Simulation summary

compound & space group & functional & excess of the smallest direct bandgap over the fundamental bandgap at the DD-r2SCANH level [eV] \\
\hline
Al1 Rb1 Se2 & I$\bar{4}$2d & DD-r²SCANH with spin-orbit coupling & 0.00 \\
pyrochlore AgSbO$_{3}$ & - & DD-r²SCANH with spin-orbit coupling & 0.00 \\